DFT results

| Formula | Functional | Remark | Excess energy of Mn on a substitutional site over the most favorable Mn configuration there [eV] | Energy of the Mn_Ru–v_Ru pair above the most favourable Mn configuration there [eV] | Relative energy of the Mn interstitial or interstitialcy, referenced to the most stable Mn state there [eV] |
|---|---|---|---|---|---|
| Mn transport along the (11-22)/[1-100] symmetric tilt grain boundary in hexagonal close-packed Ru | DFT (r2SCAN) | this method missed its lab check | 0.00 | 2.20 | 3.14 |